- triclinic C5H16Cl2MgO9P2 [#2]: r²SCAN+rVV10 mean Bader basin volume (Mg) 4.7 Å³, mean Bader basin volume (H) 4.9 Å³, mean Bader basin volume (C) 9.1 Å³, mean Bader basin volume (P) 3.4 Å³, mean Bader basin volume (O) 16.4 Å³, mean Bader basin volume (Cl) 29.0 Å³
- BaSrAs [P3m1]: r²SCAN+rVV10 mean Bader basin volume (Ba) 46.3 Å³, mean Bader basin volume (Sr) 47.6 Å³, mean Bader basin volume (As) 51.7 Å³
- orthorhombic La3Pd4Sb4 [#71]: DFT-r2SCAN mean Bader basin volume (La) 23.5 Å³, mean Bader basin volume (Pd) 22.7 Å³, mean Bader basin volume (Sb) 27.5 Å³
- Hf2Pd2Ag2InAl [P-4m2]: DFT-r2SCAN mean Bader basin volume (Hf) 14.0 Å³, mean Bader basin volume (Pd) 21.7 Å³, mean Bader basin volume (Ag) 19.7 Å³, mean Bader basin volume (In) 18.6 Å³, mean Bader basin volume (Al) 10.8 Å³